{"formula": "bare amorphous InGaZnO4", "case": "surface Zn atom (bonded to 3 O, and to Cl of the adsorbate; 1.6 Å below the adsorbate-free surface's top heavy atom) beside intact adsorbed AlMe2Cl, coverage 0.86 per nm²", "xc": "r2SCAN+rVV10", "remark": "one small patch, and a learned potential made the glass; at best metastable, as a reacted form is lower", "Zn-O bond length (min) [Å]": 1.89, "longest Zn–O bond [Å]": 2.05, "Zn–Cl(ads) bond length [Å]": 2.30}